First-principles data

r²SCAN with semicore states predicts that a Zn atom (bonded to 4 O at 2.00 to 2.11 Å) in a-In–Ga–Zn–O with cation ratio In:Ga:Zn = 1:3:6 (quenched structure 5, no defects) (remark: such values missed their lab check; a learned potential made the glass) has a quadrupole coupling C_Q of ⁶⁷Zn of 26.7 MHz.
r²SCAN gives Mg substituting for Cu at the Σ5 (310)[001] symmetric tilt grain boundary in θ-CuAl2 (2.2 solutes per nm² of boundary) (remark: may include another fault beside the boundary) a shortest Mg-Cu distance of 2.41 Å, a shortest Mg-Al distance of 2.72 Å, a Bader charge of the Mg solute of 1.51 e and an expansion normal to the boundary, relative to the clean one of 0.17 Å.
PBE0-D3(BJ) on r²SCAN+rVV10 geometries gives one H2O molecule in Nb2O5 in the amorphous state (one amorphous cell, at the diffusion path's bottleneck, nearest atom 1.93 Å from its center in the gas-free matrix, minimum penetrant–matrix distance H–O 1.69 Å) (remark: not checked against measurements; a learned potential made the glass; for the intact gas, which may also react with the glass) a barrier to permeation (highest point of the easiest path through the glass, relative to the free gas) of 0.23 eV and a barrier to diffusion (highest point of the easiest path through the glass, relative to the lowest site) of 1.49 eV.
HISS predicts that extra Si atom at an interstitial site near the SiO2/Si3N4 interface (6.6 Å into the amorphous Si3N4 from interface 2, bonded to 4 N at charge +4, bonded to 1 H + 2 N + 1 Si at charge -2, Fermi level at the VBM of amorphous Si3N4, against Si) (remark: one site in one model; includes a wider rearrangement of the stack; its rebonding leaves an atom further out short of a bond; the defect moves or rebonds away from this site; not converged with the cell's size; not checked against measurements) has a formation energy (charge +4) of -7.26 eV.